Q: What does transition-state theory on optB88-vdW//r2SCAN+rVV10 give for the reaction [C4H9O3P]H* + Mo(NtBu)2(NMe2)2 → [C4H9O3P]Mo(NtBu)2(NMe2)* + HNMe2 (Mo(NtBu)2(NMe2)2 = bis(tert-butylimido)bis(dimethylamido)molybdenum) at a full inhibitor layer of butylphosphonic acid (bound by BuPO3H2 + OH* → PC4H10O3* + H2O; 3.4 per nm²) on amorphous SiO2 surface with an OH density of 4.1 nm⁻² (1.45 nm² supercell, gas pressure 10 Pa) (remark: not checked against measurements; from a constrained structure, not a true saddle; one patch of a glass that a learned potential made; the slab has a lower form; with estimated vibrations)?
A: The log10 of the net rate per site in s⁻¹ at 150 °C, for this reaction in the absence of competing ones is 4.1, the log10 of the net rate per site in s⁻¹ at 250 °C, for this reaction in the absence of competing ones is 3.6 and the log10 of the net rate per site in s⁻¹ at 350 °C, for this reaction in the absence of competing ones is 2.1.